Calculated properties

| compound | system | method | remark | result |
|---|---|---|---|---|
| bare Ir(111) | surface Ir atom (bonded to 9 Ir, and to Cl and Mo of the adsorbate; 0.1 Å above the adsorbate-free surface's top heavy atom) beside the adsorbed product of the step MoCl5 → MoCl4* + Cl*, coverage 0.98 per nm² | r²SCAN on r²SCAN+rVV10 geometries | the product may have lower forms | ground-state q<sub>Bader</sub>(Ir) -0.01 e; QTAIM charge of Ir in the presence of the core hole, including the hole's charge -0.15 e |
| interstitially incorporated Ir in amorphous Al<sub>2</sub>SiO<sub>5</sub> | q = +3, ensemble mean over amorphous models, lowest-energy site in each | r²SCAN | a learned potential made the glass | net atomic charge of Ir from Bader analysis 1.42 e; total magnetisation 0.0 μ_B |
| an extra Ir atom in amorphous Na2Si2O5 | charge +2, mean over cells' lowest sites | r²SCAN | a learned potential made the glass | net atomic charge of Ir from Bader analysis 0.94 e; total magnetisation 1 μ_B |